Computed values

formula, symmetry, case, functional, remark, result
HfLi₂Na₂O₄, C2/m, "(001) slab, 18.4 Å film", r2SCAN meta-GGA, -, surface energy σ 0.52 J/m^2
WTi₂ZrN₂, Amm2, "(010) slab, 6.9 Å film", PET-OMAD-S (machine-learned potential), -, surface energy σ 2.05 J/m^2
Cu₂CeLiP₂, P3̄m1, "(112̄0) slab, 4.0 Å film", r2SCAN meta-GGA, doubtful: it includes the strain energy of another functional's geometry, surface energy σ 1.01 J/m^2
AgCu2SbS4, I-42m, "neutral Ag vacancy, 32-atom cell, from the pure elements", HSE06 hybrid DFT, doubtful: it includes the strain energy of another functional's geometry, defect formation energy 1.19 eV
Ni₃PdFe₅Mn, P4mm, "Mo replacing Fe (Mo_Fe) (site 2 of 5), 20% Mo", PBEsol+SOC, -, density of states within about 0.4 eV of the Fermi energy 1.040 states/eV per atom; total spin moment per cell 15.53 μ_B; largest single-site spin moment (m_max) 3.013 μ_B; magnitude of the largest atomic orbital magnetic moment 0.064 μ_B
MgZn2Te3, Cc, "(010) surface, 19.8 Å film", r2SCAN meta-GGA, -, ionization potential (IP) 5.57 eV
Zr2TiRh3, Immm, -, PET-OMat-S (machine-learned potential), -, formation energy -0.81 eV/atom
Ti2NbGe2, P4/mbm, "(100) surface, 6.8 Å film", r2SCAN meta-GGA, -, surface energy σ 2.41 J/m^2
BaPd2GeAs, I4/mmm, "neutral Pd vacancy (5-fold site), 30-atom cell, from the pure elements", r2SCAN+rVV10, -, defect formation energy 1.60 eV
ZrF4, Ccce, "sheet, 2 layers", rVV10, doubtful, hole eff. mass (directional harmonic avg.) 2.499 mₑ
Ca₄Sr₂Ba, P3m1, "(112̄0) slab, 8.0 Å film", HSE06 hybrid DFT, -, work function 2.55 eV
ZnAgNiLa₂, P2₁/m, -, SG4, -, density of states within about 0.2 eV of the Fermi energy 0.816 states/eV per atom
CuZr₂Te₄, I4₁/amd, -, r2SCAN meta-GGA, -, a-axis length 8.279 Å; unit-cell parameter c 11.72 Å
NaGaBr₄ (sodium tetrabromogallate), Pnma, "neutral Br-site vacancy (V_Br) (site 2 of 3), 24-atom cell", DD-RSH-CAM, doubtful, calculated largest E_g near the Fermi energy 3.330 eV
GaCuTa₄, I422, "neutral Ta on the Ga site (Ta_Ga), 24-atom cell, from the pure elements", r2SCAN meta-GGA, -, defect formation energy 3.06 eV
Al₃InZn₂O₈, R3̄m, "neutral O-site vacancy (V_O) (next to 3 Al and 1 Zn), 28-atom cell", r2SCAN meta-GGA, -, average outward relaxation of the first-neighbor shell around the defect -0.033 Å; greatest distance moved by any host atom 0.276 Å